Calculated properties

## alpha-quartz SiO2 (space group P3221), interstitial B, charge +3, atom: Si with 4 O at 1.56 to 1.74 Å, 2.4 Å from the defect
r2SCAN results
Bader charge of Si (ground state): 3.20 e
change in the Bader charge of Si (from the perfect crystal): -0.03 e

## 2H-molybdenum diselenide, carbon replacing selenium
DD-RSH-CAM results
remark: a further charge may be stable
highest stable charge: 0.00 e
lowest stable charge: -1 e